First-principles data

compound & space group & method & result \\
\hline
LiCu(CN)2 & P3m1 & DFT-r2SCAN & calculated density 2.87 g/cm³; energy above the lowest-energy combination of other phases 326 meV per atom; cohesive energy 5.04 eV/atom \\
Sr$_{3}$Fe$_{2}$SiO$_{8}$ & Pmc2$_{1}$ & r²SCAN+U & calculated density 4.81 g/cm³; energy above the lowest-energy combination of other phases 39 meV per atom \\
CsTl$_{4}$F$_{5}$ & I4/mmm & DFT-PBE & calculated density 6.93 g/cm³; energy above the lowest-energy combination of other phases 31 meV per atom; cohesive energy 3.33 eV/atom \\
Li$_{7}$BiS$_{2}$ & I4$_{1}$md & DFT-PBE & calculated density 3.13 g/cm³; energy above the lowest-energy combination of other phases 49 meV per atom; cohesive energy 2.97 eV/atom \\